First-principles data

## Cs7Cd3Br13 in I4/mcm
r2SCAN+rVV10 and r2SCAN results
strongest IR peak position: 73 cm^-1
intensity of the strongest infrared line: 191 km/mol
total infrared intensity: 1350 km/mol
ω_LO,max: 215 cm^-1

## NaBeSb in P6_3/mmc, at 300 K
DFT (r2SCAN) results
cubic force at classical thermal amplitudes (% of harmonic): 19
percentage contribution of four-phonon processes to the scattering of heat-carrying phonons: 26
coherence contribution to lattice thermal conductivity in percent: 1

## WRh3 in P6_3/mmc, at 600 K
DFT (r2SCAN) results
remark: metallic, and in good metals electrons carry most of the heat; by r2SCAN, their part is 34 W/(m K) at 300 K; the lattice part leaves out scattering by electrons, so may be too high
κ_L,a: 5.6 W/(m·K)
lattice contribution to the b-axis thermal conductivity: 5.6 W/(m·K)
κ_L along c: 9.4 W/(m·K)

## Ba(ClO3)2·H2O in C2/c
DFT (r2SCAN) results
Cl a-axis RMS displacement at 298 K: 0.118 Å
rms displacement of Cl along the b axis at 298 K: 0.123 Å
rms thermal displacement of Cl atoms parallel to c at 298 K: 0.118 Å
O a-axis RMS displacement at 298 K: 0.176 Å
rms displacement of O along the b axis at 298 K: 0.157 Å
rms thermal displacement of O atoms parallel to c at 298 K: 0.150 Å

## RuIn3 in P42/mnm
DFT (r2SCAN) results
S11 + S12 at 0 K: 6.69 1/TPa
elastic compliance S13 at 0 K: -3.78 1/TPa
elastic compliance S33 at 0 K: 12.6 1/TPa

## Hf3GeO8 in I-42m
DFT (r2SCAN) results
maximum Pockels coefficient r_max: 1.61 pm/V
maximum electro-optic figure of merit n³r: 15.3 pm/V
highest n³r normalized by the relative permittivity in the field direction: 0.74 pm/V

## TlNbOBr4 in C2
r2SCAN+rVV10 and r2SCAN results
stiffness coefficient c46: -2.0 GPa

## Nd3Si2O8Cl in Pnma, at 600 K
DFT (r2SCAN) results
cubic force at classical thermal amplitudes (% of harmonic): 19
percentage contribution of four-phonon processes to the scattering of heat-carrying phonons: 9
coherence contribution to lattice thermal conductivity in percent: 21